According to r2SCAN ΔSCF on r2SCAN+rVV10 geometries, a C atom (bonded to H, 2 C and Co; one of 5 alike) of intact adsorbed CoCp2 on bare Ir(111) surface (surface coverage 0.98 nm⁻²) (remark: its lab check passed, but had no case like this; partly dissociated, with a bond stretched by over 18%) has a C 1s core-level binding energy relative to EF (calibrated against one experimental peak) of 284.03 eV.
According to r2SCAN+rVV10, EtOH adsorbed on amorphous SiO2 with 4.1 F per nm² (non-dissociative adsorption, θ = 0.69 nm⁻²) (remark: one small patch, and a learned potential made the glass; the surface is metastable, as it has a lower form) has a sum of the net atomic Bader charges over the adsorbate of 0.01 e and a vacuum energy level shift on adsorption of -0.08 eV.